Computed values

Formula, Space group, Case, Functional, Result, measured
trigonal TiSiC₂, P3m1, -, HSE03, theoretical maximum gap around the Fermi energy 1.649 eV; theoretical energy gap between occupied and unoccupied states 1.649 eV, -
Na2GeO3, Cm, -, HSE06@PBE, theoretical maximum gap around the Fermi energy 4.849 eV; theoretical energy gap between occupied and unoccupied states 4.849 eV, -
trigonal Ga₄TeSe₃, P3m1, "Zn replacing Ga (site 2 of 4), site fraction 1/16", PBE+D3(BJ), theoretical maximum gap around the Fermi energy 0.335 eV; theoretical energy gap between occupied and unoccupied states 0.000 eV, -
willemite-II silicon nitride, I-43d, "C replacing N, site fraction 1/16", HSE06@PBE, theoretical maximum gap around the Fermi energy 2.400 eV; theoretical energy gap between occupied and unoccupied states 2.255 eV; total magnetic moment per cell 1 Bohr magnetons; largest atomic spin magnetic moment 0.221 Bohr magnetons, undoped Si3N4 (amorphous): band gap 5.0 eV (approximate value)